4H-SiC in P63mc, Te on C's site, 4H polytype, quasi-cubic (k) C site, neutral, 1e20 defects/cm³ | PBEsol (partly with r²SCAN force constants) + T-matrix and Boltzmann transport (remark: the same calculation in r2SCAN missed its lab check; from a small supercell, whose images affect the defect strongly) | lattice thermal conductivity at 300 K (perpendicular to c): 129 W/(m K) | lattice thermal conductivity at 300 K (along c): 116 W/(m K)